An In atom (in C2H6In; bonded to 2 C, and to 4 W of the surface) of the adsorbed product of the step InMe3 → InMe2* + Me* on bare W(110) (coverage 0.88 per nm²) was studied in r²SCAN+rVV10 (remark: the product may have lower forms), where its bond length In-C equals 2.19 Å, its shortest bond length In-W (to the surface) equals 2.86 Å, its longest bond length In-W (to the surface) equals 3.33 Å and its height above the adsorbate-free surface's top heavy atom equals 2.4 Å.